Calculated properties

formula	case	theory	remark	segregation energy from the same defect in bulk MoSi2 (negative if bound) [eV]
diffusion of the pair of substitutional Sn and a vacancy on Si sites along the (112)[1-10] symmetric tilt grain boundary in C11b MoSi2	-	RPBE	not checked against measurements	-3.00
diffusion of the Si vacancy along the coincidence interface of tetragonal MoSi2(110) with N-terminated wurtzite AlN(000-1)	matched at 4:9 surface cells, rotated by 0.1°, AlN strained by -2.8% and -3.1%	RPBE	the same calculation in r2SCAN missed its lab check; an idealized interface	-0.87
diffusion of the pair of substitutional S and a vacancy on Si sites along the coincidence interface of tetragonal MoSi2(110) with Ti-terminated TiN(111)	coincidence-site match of 4:9 surface cells, θ = 0.1°, TiN strain 0.9%, 0.6%	DFT-r2SCAN	this method missed its lab check; an idealized interface	-1.94
diffusion of the interstitial H along the coincidence interface of tetragonal MoSi2(110) with Ru(0001)	7:19 surface unit cells, twist angle 4.2°, in-plane strain in Ru of 1.6% and 1.3%	DFT-r2SCAN	this method missed its lab check; an idealized interface	-1.00
diffusion of the pair of substitutional S and a vacancy on Si sites along the coincidence interface of tetragonal MoSi2(110) with bcc Ta(110)	matched at 3:7 surface cells, rotated by 24.7°, Ta strained by 1.4% and -3.1%	RPBE	the same calculation in r2SCAN missed its lab check; an idealized interface	-1.31